Calculated properties

Calculations on Sr2SnTiO6 [Pmm2] with PBE yield a computed energy gap of 2.25 eV.